ordered HgSe<sub>0.5</sub>Te<sub>0.5</sub> in P3m1, no. 156, using the Cd<sub>2</sub>SeTe cell parameters by PBE (remark: without LO-TO splitting) → highest Γ-point phonon frequency 158 cm-1